Simulation summary

DFT-PBEsol predicts that orthorhombic TiZrBa2O6 in Pmm2 has a ΔEf of -3.3 eV atom⁻¹.
SevenNet-0 (machine-learned potential) predicts that hexagonal close-packed iridium (-1% biaxial strain in the (0001) plane) (remark: without LO-TO splitting) has an ω_max(Γ) of 100 cm⁻¹.
SevenNet-0 (machine-learned potential) predicts that GeTiO4 in Cmmm has a V/N of 10 Å³ per atom.
DFT (LDA) gives monoclinic SnGe3O8 in C2/m (+0.5% uniaxial strain along [001]) an average electron effective mass of 0.23 m_e.
DFT (LDA) gives trigonal Cd6SSe5 in P3m1 a V/N of 26 Å³ per atom.
PET-OMat-S (machine-learned potential) gives rhombohedral Y2Sc5N7 in R-3m a lowest optical-branch frequency at the BZ center (negative for an imaginary mode) of 82.20 cm⁻¹.
PBE+D3(BJ) gives monoclinic LuYCl6 in C2 (+1% uniaxial strain along [100]) a calculated electronic band gap of 4.6 eV.
SevenNet-l3i5 (machine-learned potential) predicts that trigonal SrBa2O3 in P-3m1 has a ΔEf of -2.6 eV atom⁻¹.
MACE-MPA-0 (machine-learned potential) gives tetragonal MnNaK2F6 in I4/mmm (-1.2% biaxial strain in the (001) plane) a V/N of 15 Å³ per atom.
DFT-r2SCAN gives tetragonal AlScLa2O6 in I4/m a reciprocal of the direction-averaged inverse hole effective mass of 1.002 m_e.
HSE06@PBE predicts that cubic Pb4Se3S in Pm-3m has a calculated Eg (direct) of 0.684 eV.
GLLB-SC gives orthorhombic Sn2S3Se in Imm2 (+1.2% uniaxial strain along [100]) an average electron effective mass of 0.43 m_e.
DFT-PBEsol predicts that tetragonal InSc2Y2N5 in I4mm (+1% biaxial strain in the (001) plane) has a strain perpendicular to the (001) plane of -0.746 %.
DFT-PBEsol gives Ta2NbC3 in Immm a distance from Ta to its farthest first-shell neighbor of 2.223 Å.
PET-OMat-S (machine-learned potential) predicts that tetragonal AlCuSiSe4 in I-4 (-3% biaxial strain in the (001) plane) has a strain-induced change in total energy of 9.383 meV atom⁻¹ and an average in-plane stress (tensile positive) of -2.256 GPa.
PET-OMat-S+D3(BJ) (machine-learned potential) predicts that tetragonal AlNaTe2 in I4/mcm has a ΔEf of -0.7 eV atom⁻¹.
DFT-PBEsol gives wurtzite indium monoantimonide (+1.5% shear strain between [0001] and [11-20]) an average nearest-neighbor distance ⟨dNN⟩ of 2.819 Å, a minimum first-shell distance around Sb of 2.819 Å and a distance from Sb to its farthest first-shell neighbor of 2.831 Å.
DFT-PBE predicts that tetragonal Ba3GeO5 in I4/mcm has a V/N of 18 Å³ per atom.
DFT-PBE gives monoclinic NbTaN2 in Pm (-2% biaxial strain in the (001) plane) a unit-cell edge length a of 5.794 Å, a b-axis lattice constant of 2.833 Å, a cell length c of 7.904 Å, a mass density of 11.79 g/cc, an average nearest-neighbor distance ⟨dNN⟩ of 2.202 Å and a minimum first-shell distance around Ta of 2.191 Å.
DFT-PBE gives ScFeGe in P-62m (spins alternating (0001) planes) a mass density of 5.945 g/cc and an average nearest-neighbor distance ⟨dNN⟩ of 2.582 Å.
DFT-PBEsol predicts that KScTi2O6 in I-42m (at 3 GPa) has a change in cell volume of -1.514 %.
PET-OMat-S (machine-learned potential) predicts that tetragonal TiHfN2 in P4/mmm (+0.8% uniaxial strain along [110]) (remark: without LO-TO splitting) has an ω_max(Γ) of 540 cm⁻¹.
HSE06@PBE gives monoclinic PtZrS4 in P2/m (+0.75% biaxial strain in the (100) plane) a calculated Eg (direct) of 1.810 eV.
DFT-PBE predicts that a 2D sheet of MoWSe4 (+0.75% uniaxial strain in its plane, at right angles to a shortest lattice vector) (remark: without LO-TO splitting) has an ω_max(Γ) of 332 cm⁻¹.